First-principles data

ωB97M-V//ωB97X-D3(BJ) run on reactant-side complex (gas-phase protolysis, Nb(NH2)Cl4 + NH3 → Nb(NH2)2Cl3 + HCl), singlet state (remark: not checked against measurements) finished: enthalpy relative to the separated reactants at 298 K = -88.0 kJ/mol